crystal, space group, system, method, remark, result, experiment
MgCdZn4Te6, P3m1, -, DFT (PBEsol), doubtful, average high-frequency dielectric constant 8.230; directionally averaged lattice thermal conductivity κL at 300 K 5.466 W/(m K); lattice thermal conductivity perpendicular to the c axis at 300 K 6.176 W/(m K); lattice thermal conductivity κL along c at 300 K 4.047 W/(m K); isotropic average of the lattice thermal conductivity tensor at 300 K in the absence of isotopic disorder 5.606 W/(m K); direction-averaged n(0) 2.869, -
KBO2, I-42d, -, r2SCAN meta-GGA, -, average high-frequency dielectric constant 2.927; direction-averaged n(0) 1.711; extraordinary minus ordinary refractive index -0.005, "KBO2 (R-3c): refractive index = 1.526 (at 589 nm, middle principal value)"
InAl4SbAs4, Imm2, +1% biaxial strain in the (001) plane, DFT (PBEsol), doubtful, average high-frequency dielectric constant 11.12; direction-averaged n(0) 3.334, -
SrMg4O5, C2/m, -, r2SCAN+D4, -, average high-frequency dielectric constant 3.219; direction-averaged n(0) 1.794, -
Cd5S3Se2, I-4m2, -, r2SCAN meta-GGA, doubtful, average high-frequency dielectric constant 5.912; direction-averaged n(0) 2.432, -
Cs2CaI2Cl2, I4/mmm, -, DFT-LDA, -, average high-frequency dielectric constant 2.783; direction-averaged n(0) 1.668; extraordinary minus ordinary refractive index -0.062, -
Ga2AlBP4, R3m, -, DFT (PBEsol), doubtful, average high-frequency dielectric constant 10.18; direction-averaged n(0) 3.191, -
Sc2ZnSnO6, R3, -, PBEsol+U, -, average high-frequency dielectric constant 4.621; direction-averaged n(0) 2.150; extraordinary minus ordinary refractive index -0.055, -
ZnC4H4O4, C2, -, r2SCAN+D3(BJ)-ATM, -, average high-frequency dielectric constant 2.450; direction-averaged n(0) 1.565, -
SnSi2Ge3N8, Pm, -, r2SCAN meta-GGA, -, average high-frequency dielectric constant 4.668; direction-averaged n(0) 2.161, -
BAl3P3As, P3m1, -, r2SCAN+D3(BJ), doubtful, average high-frequency dielectric constant 8.363; direction-averaged n(0) 2.892, -
SrCaMgPAs, Cmc2_1, -, EV93, -, average high-frequency dielectric constant 7.757; direction-averaged n(0) 2.785, -
CsRbHfCl2I4, Cm, -, DFT-LDA, -, average high-frequency dielectric constant 3.855; direction-averaged n(0) 1.964, -
KIO3, R3c, -, DFT (PBEsol), -, average high-frequency dielectric constant 3.923; direction-averaged n(0) 1.981; extraordinary minus ordinary refractive index -0.157, "KIO3 (triclinic, P1): refractive index = 1.8317 (single crystal, at 589 nm, middle principal value, 298 K)"
TiO2, Fd-3m, -, r2SCAN meta-GGA, -, average high-frequency dielectric constant 2.985; direction-averaged n(0) 1.728; extraordinary minus ordinary refractive index 0.000, "TiO2 (phase not stated): refractive index = 2.5 (powder); TiO2 (rutile, P42/mnm): electronic permittivity = 7.3 (square of refractive index), size of the birefringence = 0.275 (at 589 nm)"
Na2HgSnSe2S2, C2, -, DFT (PBEsol), doubtful, average high-frequency dielectric constant 5.630; direction-averaged n(0) 2.373, -
K5AgO2Te, P4/mmm, -, DFT (PBEsol), -, average high-frequency dielectric constant 3.438; direction-averaged n(0) 1.854, -
SrPbBr2Cl2, P-4m2, -, r2SCAN meta-GGA, -, average high-frequency dielectric constant 3.741; direction-averaged n(0) 1.934; extraordinary minus ordinary refractive index -0.054, -
SrNiSeO6, P312, on the lattice of SrNiTeO6, DFT-LDA, doubtful, average high-frequency dielectric constant 6.229; direction-averaged n(0) 2.496, -
Ga3BP4, R3m, "+2% uniaxial strain along [0001], other dimensions held", DFT (PBEsol), doubtful, average high-frequency dielectric constant 10.87; direction-averaged n(0) 3.297, -
Zn5S2Se2Te, I-4m2, -, DFT (PBEsol), doubtful, average high-frequency dielectric constant 7.348; directionally averaged lattice thermal conductivity κL at 300 K 9.791 W/(m K); lattice thermal conductivity perpendicular to the c axis at 300 K 11.41 W/(m K); isotropic average of the lattice thermal conductivity tensor at 300 K in the absence of isotopic disorder 10.17 W/(m K); direction-averaged n(0) 2.711, -
Sr4As2ClBr, P2/m, "+2% biaxial strain in the (100) plane, other dimensions held", r2SCAN+D4, -, average high-frequency dielectric constant 4.949; direction-averaged n(0) 2.225, -
wurtzite CdSe, P63mc, -, r2SCAN meta-GGA, doubtful, average high-frequency dielectric constant 6.402; directionally averaged lattice thermal conductivity κL at 300 K 7.751 W/(m K); lattice thermal conductivity perpendicular to the c axis at 300 K 7.490 W/(m K); lattice thermal conductivity κL along c at 300 K 8.273 W/(m K); isotropic average of the lattice thermal conductivity tensor at 300 K in the absence of isotopic disorder 7.943 W/(m K); direction-averaged n(0) 2.530, "electronic permittivity = 5.8 (from reflectivity near 600 cm-1, infrared reflection), thermal conductivity = 9 W/(m K) (300 K, approximate), thermal conductivity = 6.2 W/(m K) (hexagonal, point group 6mm, single crystal, in the basal plane, 293 K), thermal conductivity = 6.9 W/(m K) (hexagonal, single crystal, along c), refractive index = 2.542 (at 1014 nm)"
Fr2KBr3, P-3m1, -, DFT (PBEsol), -, average high-frequency dielectric constant 2.752; direction-averaged n(0) 1.659; extraordinary minus ordinary refractive index 0.011, -